Simulation summary

When LaGaBr4 (space group C2/m) is calculated with r2SCAN+rVV10, the electron effective mass m_e* along the a direction is 1.1 m_0 and the electron effective mass along [010] is 2.1 m_0.
When As2CsCu3Na2 (space group R-3m) is calculated with r²SCAN, the effective mass of conduction electrons within the a–b plane is 0.14 m_0 and the electron m* (∥ c) is 0.83 m_0.